Simulation summary

* ordered In0.5Al0.5Sb [R3m], Ge_{Al} center (site 2 of 2), 1 of 8 replaced: DFT (LDA) (remark: doubtful: it includes the strain energy of another functional's geometry) substitutional energy 1.10 eV
* Al2O3 [Cmc21], (100) facet, 19.4 Å thick layer: DFT-r2SCAN mean nearest-neighbour distance 1.715 Å, distance between the top and bottom atomic planes of the slab 18.32 Å, shortest interatomic distance d_min 1.681 Å
* Sn6Cu4AuCo [C2/m]: SevenNet-0 (machine-learned potential) volume 19.7 A^3/atom
* Ag5CaF8 [I-4], Cu_{Ag} center (4-fold site), 1 of 10 replaced: DFT-r2SCAN (remark: doubtful: it includes the strain energy of another functional's geometry) substitutional energy -1.44 eV
* FeCo5 [P4/mmm]: DFT-HSE06 net magnetic moment μ 2.06 μ_B/atom
* In2SrI4 [C2/m], (110) facet, 13.3 Å thick layer: DFT-HSE06 calculated energy band gap 3.27 eV
* VMoW2Te8 [Imm2], neutral Vac_{W} center, 24-atom simulation cell: PBEsol+DMFT largest paramagnetic-state d-shell local moment at long times 0.659 Bohr magnetons, max. instantaneous d moment 1.999 Bohr magnetons
* IrZrHf2N [Cmcm], Sn_{Ir} center, 1 of 6 replaced: r2SCAN+SOC substitutional energy 1.92 eV
* Rh4Ni [Immm], (001) surface, 19.7 Å film: DFT-PBEsol electronic density of states near the Fermi level (within about 0.2 eV) 1.739 states/eV per atom
* BiSc2S [R-3m]: HLE17 electronic density of states near the Fermi level (within about 0.2 eV) 0.619 states/eV per atom, average band velocity magnitude at EF 3.500 10⁵ m/s
* Al3CuNiCo [P4mm]: DFT-PBEsol electronic density of states near the Fermi level (within about 0.4 eV) 0.356 states/eV per atom, near-EF spin polarization 6.92 %, largest atomic spin magnetic moment 0.409 Bohr magnetons
* Zn10PdNi [Imm2]: mBEEF (remark: doubtful: it includes the strain energy of another functional's geometry) ΔE_mix vs. P-62m PdZn5 and P-62m NiZn5 -1.320 meV per atom